{"formula": "Pb3SnSe4", "sg": "P4/mmm", "case": "(110) surface, 6.1 Å film", "xc": "HISS", "remark": "doubtful: it includes the strain energy of another functional's geometry", "surface energy per unit area [J m-2]": 0.1}
{"formula": "UWC2(001)", "sg": "No. 62", "case": "16.5 Å film", "xc": "r2SCAN+SOC", "remark": "doubtful: it includes the strain energy of another functional's geometry", "surface energy per unit area [J m-2]": 3.2}
{"formula": "Cs2AgBiCl6(100)", "sg": "No. 87", "case": "7.5 Å film", "xc": "GGA-PBEsol", "surface energy per unit area [J m-2]": 0.2}
{"formula": "ScCu4P2(11-20)", "sg": "No. 166", "case": "3.9 Å film", "xc": "MACE-MPA-0 (machine-learned potential)", "surface energy per unit area [J m-2]": 0.9}
{"formula": "Na4InBr5(100)", "sg": "No. 87", "case": "19.2 Å film", "xc": "DFT-LDA", "remark": "doubtful: it includes the strain energy of another functional's geometry", "surface energy per unit area [J m-2]": 0.3}
{"formula": "Pd2Au3Sn2(010)", "sg": "No. 12", "case": "8.7 Å film", "xc": "HSE", "remark": "doubtful: it includes the strain energy of another functional's geometry", "surface energy per unit area [J m-2]": 1.0}
{"formula": "PdAuSnSb", "sg": "P3m1", "case": "(11-20) surface, 6.3 Å film", "xc": "r²SCAN", "surface energy per unit area [J m-2]": 0.8}
{"formula": "GaAlTe3(010)", "sg": "No. 9", "case": "12.6 Å film", "xc": "PET-OMat-S (machine-learned potential)", "surface energy per unit area [J m-2]": 0.3}
{"formula": "SrAg3Ga2(110)", "sg": "No. 12", "case": "4.1 Å film", "xc": "PET-MAD-S 1.6 (machine-learned potential)", "surface energy per unit area [J m-2]": 0.9}
{"formula": "Sc5MnCu4(110)", "sg": "No. 123", "case": "9.0 Å film", "xc": "HSE", "remark": "doubtful: it includes the strain energy of another functional's geometry", "surface energy per unit area [J m-2]": 1.3}
{"formula": "Sc4RhAu2Ag(10-10)", "sg": "No. 166", "case": "4.1 Å film", "xc": "r2SCAN+SOC", "remark": "doubtful: it includes the strain energy of another functional's geometry", "surface energy per unit area [J m-2]": 1.4}
{"formula": "ScRhAu2(100)", "sg": "No. 119", "case": "6.1 Å film", "xc": "GGA-PBEsol", "surface energy per unit area [J m-2]": 1.8}